First-principles data

Q: What does DD-PBE0 on HSE06 geometries give for a complex of a Ti-on-Zr substitution and a N-on-O substitution (Ti_Zr–N_O) in monoclinic zirconium dioxide (space group P21/c, No. 14) (charge 0, spin 1/2, on the O site with 3 Zr at a mean 2.09 Å, about C1 symmetry, nucleus: Zr with 6 O at 2.05 to 2.25 Å and 1 N at 2.18 Å, 2.18 Å from the atom with the most spin) (remark: hardly checked against measurements for such a metal; this charge is never the stable one; the isotropic part is numerically unsure by about 3 MHz; the isotropic part lacks core polarization)?
A: The isotropic component of the ⁹¹Zr hyperfine tensor is 11.1 MHz.

Q: What does PBEsol on HSE06 geometries give for La on Hf's site next to interstitial H in HfZrO4 (space group Pc) (polar orthorhombic phase, Hf and Zr in alternate (001) planes, charge +1, spin 1/2, about C1 symmetry, nucleus: Zr with 7 O at 2.01 to 2.35 Å, 2.11 Å from the atom with the most spin) (remark: a lower, rearranged state exists; the isotropic part is numerically unsure by about 3 MHz; the isotropic part lacks core polarization)?
A: The isotropic component of the ⁹¹Zr hyperfine tensor is 9.34 MHz.

Task: estimate the hybrid DFT (HSE06) result for a complex of a Zr vacancy defect and a P-on-Si substitution (Vac_Zr–P_Si) in ZrSiO4 (zirconium orthosilicate) (space group I41/amd, No. 141) (charge 0, spin 1/2, about C1 symmetry, nucleus: Zr with 8 O at 2.12 to 2.28 Å, 4.22 Å from the atom with the most spin) (remark: this charge is never the stable one; the isotropic part is numerically unsure by about 3 MHz; the isotropic part lacks core polarization).
Answer: isotropic component of the ⁹¹Zr hyperfine tensor 0.82 MHz